First-principles data

ωB97M-V/SMD//B3LYP-D4 with 12 explicit outer waters predicts that the solution equilibrium [Ce(H2O)8]^3+ + C9H6NO^- <=> [Ce(C9H6NO)(H2O)6]^2+ + 2 H2O with water as the solvent (ligand, in any protonation state: 8-hydroxyquinolinate) (remark: this method missed its lab check; the method's mean absolute error on like measurements is 2.5 log units) has a log10 of the binding constant at 25 °C of 8.0 and a standard Gibbs energy of reaction at 25 °C of -45.9 kJ/mol. PBE0-D3(BJ)/SMD//B3LYP-D4 with 12 explicit outer waters predicts that the aqueous equilibrium [Zn(C2H8N2)2(H2O)2]²⁺ + C2H8N2 ⇌ [Zn(C2H8N2)3]²⁺ + 2 H2O (ligand, in any protonation state: ethylenediamine) (remark: the same calculation in ωB97M-V/SMD missed its lab check; the method's mean absolute error on like measurements is 3.3 log units; a structure keeps a stray imaginary mode) has a log10 of the binding constant at 25 °C of 3.7. PBE0-D3(BJ)/SMD//B3LYP-D4 with no outer waters gives [Co(H2O)6]²⁺ + C7H5O2⁻ = [Co(C7H5O2)(H2O)5]⁺ + H2O (aqueous) (ligand, in any protonation state: benzoate) (remark: the same calculation in ωB97M-V/SMD missed its lab check; the method's mean absolute error on like measurements is 10.0 log units) a log10 of the binding constant at 25 °C of 6.6. ωB97M-V/SMD//B3LYP-D4 with no outer waters gives the aqueous equilibrium [CeF2(H2O)7]²⁺ + F⁻ ⇌ [CeF3(H2O)5]⁺ + 2 H2O (remark: this method missed its lab check; the method's mean absolute error on like measurements is 9.3 log units) a log10 of the binding constant at 25 °C of 25.1 and a standard Gibbs energy of reaction at 25 °C of -143.4 kJ/mol. ωB97M-V/SMD//B3LYP-D4 with no outer waters predicts that the aqueous equilibrium [Cu(H2O)6]²⁺ + C8H4O4²⁻ ⇌ [Cu(C8H4O4)(H2O)5] + H2O (ligand, in any protonation state: phthalate) (remark: this method missed its lab check; the method's mean absolute error on like measurements is 9.3 log units) has a log10 of the binding constant at 25 °C of 13.6 and a standard Gibbs energy of reaction at 25 °C of -77.4 kJ/mol. r2SCAN-D4/SMD//B3LYP-D4 with no outer waters predicts that the solution equilibrium [Mo(H2O)6]^3+ + C2H4NO2^- <=> [Mo(C2H4NO2)(H2O)4]^2+ + 2 H2O with water as the solvent (ligand, in any protonation state: glycinate) (remark: the same calculation in ωB97M-V/SMD missed its lab check; the method's mean absolute error on like measurements is 10.1 log units) has a log10 of the binding constant at 25 °C of 22.0. ωB97M-V/SMD//B3LYP-D4 with 12 explicit outer waters predicts that the formation of [Ti(C6H6O7)(OH)(H2O)2] and 3 H2O from aqueous [Ti(H2O)6]³⁺ and C6H5O7³⁻ (ligand, in any protonation state: citrate) (remark: this method missed its lab check; the method's mean absolute error on like measurements is 2.5 log units) has a log10 of the binding constant at 25 °C of 15.0 and a standard Gibbs energy of reaction at 25 °C of -85.9 kJ/mol. LC-ωPBE-D3(BJ)/SMD//B3LYP-D4 with no outer waters gives [Sc(H3SiO4)(H2O)5]²⁺ + H3SiO4⁻ = [Sc(H3SiO4)2(H2O)4]⁺ + H2O (aqueous) (ligand, in any protonation state: silicate) (remark: the same calculation in ωB97M-V/SMD missed its lab check; the method's mean absolute error on like measurements is 10.4 log units) a log10 of the binding constant at 25 °C of 15.7. LC-ωPBE-D3(BJ)/SMD//B3LYP-D4 with no outer waters predicts that the aqueous equilibrium [Ga(C6H4O2)2(H2O)]⁻ + C6H4O2²⁻ ⇌ [Ga(C6H4O2)3]³⁻ + H2O (ligand, in any protonation state: catecholate) (remark: the same calculation in ωB97M-V/SMD missed its lab check; the method's mean absolute error on like measurements is 10.4 log units) has a log10 of the binding constant at 25 °C of 19.7. r2SCAN-D4/SMD//B3LYP-D4 with no outer waters predicts that the reaction of [Cd(C2H8N2)(H2O)4]²⁺ with C2H8N2 in water to give [Cd(C2H8N2)2(H2O)2]²⁺ and 2 H2O (ligand, in any protonation state: ethylenediamine) (remark: the same calculation in ωB97M-V/SMD missed its lab check; the method's mean absolute error on like measurements is 10.1 log units) has a log10 of the binding constant at 25 °C of 9.5. ωB97M-V/C-PCM//B3LYP-D4 with no outer waters predicts that the solution equilibrium [Ce(C2H4O2)(OH)(H2O)7]^3+ + C2H3O2^- <=> [Ce(C2H3O2)2(H2O)6]^2+ + 2 H2O with water as the solvent (ligand, in any protonation state: acetate) (remark: the same calculation in ωB97M-V/SMD missed its lab check) has a log10 of the binding constant at 25 °C of 23.6. ωB97M-V/C-PCM//B3LYP-D4 with no outer waters gives the aqueous complexation reaction [Mo(H2O)6]³⁺ + H3SiO4⁻ = [Mo(H3SiO4)(H2O)5]²⁺ + H2O (ligand, in any protonation state: silicate) (remark: the same calculation in ωB97M-V/SMD missed its lab check) a log10 of the binding constant at 25 °C of 29.9.